Computed values

| compound | case | method | remark | result |
|---|---|---|---|---|
| clean Si(100)-p(2×2) asymmetric-dimer surface after addition of 13.5 F/nm² | one impact of a neutral 75 eV Ar atom, incident along the surface normal, impact point 0.1 Å from the centre of the widest gap among the topmost atoms, path 1.44 Å from F at 0.5 Å below the top and 0.89 Å from Si at 3.5 Å below the top, substrate at 0 K, depths relative to the highest host atom, positive downward | r2SCAN molecular dynamics | the slab is thin for this impact; one trajectory, not a mean | projectile depth at 0.7 fs -3.00 angstrom; projectile depth at 4.1 fs -2.35 angstrom; projectile depth at 7.5 fs -1.70 angstrom; projectile depth at 10.9 fs -1.05 angstrom; projectile depth at 14.4 fs -0.41 angstrom; projectile depth at 17.9 fs 0.23 angstrom |
| β-Si$_3$N$_4$(0001) (clean, reconstructed surface) | one impact of a neutral 15 eV Ar atom, perpendicular impact on a slab at 0 K, lateral offsets of 1.78 Å from N lying 0.8 Å below the uppermost host atom and 0.46 Å from Si lying 1.9 Å below it, depth negative above that atom | r2SCAN molecular dynamics | one trajectory, not a mean | projectile depth at 59.9 fs 0.28 angstrom; projectile depth at 76.7 fs -0.26 angstrom; projectile depth at 93.6 fs -0.91 angstrom; projectile depth at 107.6 fs -1.51 angstrom; projectile depth at 121.6 fs -2.12 angstrom; projectile depth at 135.7 fs -2.73 angstrom |
| rearranged amorphous Al$_2$O$_3$ with F | one impact of a neutral 15 eV Ar atom, normal impact, in-plane distance from the aim point 1.32 Å for F (height 0.7 Å) and 1.45 Å for Al (depth 0.5 Å), sample at 0 K, depths referenced to the topmost host atom, negative outward | r2SCAN molecular dynamics | one trajectory, not a mean; a learned potential made the glass | projectile depth at 47 fs -0.45 angstrom; projectile depth at 59.9 fs -0.12 angstrom; projectile depth at 100.2 fs -0.22 angstrom; projectile depth at 136.2 fs -0.98 angstrom; projectile depth at 154.2 fs -1.44 angstrom; projectile depth at 190.2 fs -2.40 angstrom |
| α-quartz SiO$_2$(0001) with 9.7 geminal silanols per nm², after adding 5.6 HCl per nm² | one impact of a neutral 25 eV Ar atom, incident along the normal, on a line that passes 1.41 Å from Cl 2.6 Å above the top and 1.92 Å from H 2.7 Å above the top, slab at 0 K, depths below the host's highest atom, negative above it | r2SCAN molecular dynamics | one trajectory, not a mean | projectile depth at 1.2 fs -6.02 angstrom; projectile depth at 7.1 fs -5.37 angstrom; projectile depth at 13 fs -4.72 angstrom; projectile depth at 19 fs -4.09 angstrom; projectile depth at 24.1 fs -3.62 angstrom; projectile depth at 26.7 fs -3.39 angstrom |
| bare Ru(0001) surface | one impact of a neutral 35 eV Ar atom, target at 0 K, bombarded at normal incidence, line of incidence 0.77 Å from Ru in the surface plane and 1.30 Å from Ru 2.0 Å beneath it, depth zero at the highest host atom, negative on the vacuum side | r2SCAN molecular dynamics | one trajectory, not a mean | projectile depth at 1 fs -4.02 angstrom; projectile depth at 6 fs -3.37 angstrom; projectile depth at 11 fs -2.72 angstrom; projectile depth at 16 fs -2.07 angstrom; projectile depth at 21.4 fs -1.43 angstrom; projectile depth at 25.3 fs -1.09 angstrom |
| clean Si$_{0.5}$Ge$_{0.5}$(100) p(2x2) slab with tilted dimers | one impact of a neutral 35 eV Ar atom, target at 0 K, bombarded at normal incidence, line of incidence 0.80 Å from Ge in the surface plane and 1.81 Å from Ge 1.5 Å beneath it, depth zero at the highest host atom, negative on the vacuum side | r2SCAN molecular dynamics | one trajectory, not a mean | projectile depth at 29.5 fs -0.72 angstrom; projectile depth at 37.5 fs -0.47 angstrom; projectile depth at 60.6 fs 0.12 angstrom; projectile depth at 102.7 fs -0.67 angstrom; projectile depth at 135.7 fs -1.92 angstrom; projectile depth at 182.9 fs -3.78 angstrom |
| clean TiN(100) surface | one impact of a neutral 15 eV Ar atom, θ$_i$ = 0° from the normal, aim point 0.1 Å off the center of the widest top-layer gap, impact parameter b = 1.40 Å (top N) and 1.58 Å (top N), T$_{slab}$ = 0 K, depth = 0 at the topmost host atom, positive downward | r2SCAN molecular dynamics | one trajectory, not a mean | projectile depth at 1.3 fs -3.84 angstrom; projectile depth at 8.9 fs -3.19 angstrom; projectile depth at 16.6 fs -2.54 angstrom; projectile depth at 24.4 fs -1.89 angstrom; projectile depth at 33.4 fs -1.26 angstrom; projectile depth at 38.3 fs -1.02 angstrom |
| F/W(110) with 14.2 F per nm² added to the bare surface | one impact of a neutral 25 eV Ar atom, incident along the normal, aimed at a point 0.1 Å from the middle of the widest gap between the top atoms, on a line that passes 1.92 Å from F 1.6 Å above the top and 1.74 Å from F 1.2 Å above the top, slab at 0 K, depths below the host's highest atom, negative above it | r2SCAN molecular dynamics | one trajectory, not a mean | projectile depth at 40.9 fs -1.26 angstrom; projectile depth at 51.5 fs -1.75 angstrom; projectile depth at 61.9 fs -2.37 angstrom; projectile depth at 71.9 fs -3.01 angstrom; projectile depth at 81.7 fs -3.65 angstrom; projectile depth at 91.6 fs -4.29 angstrom |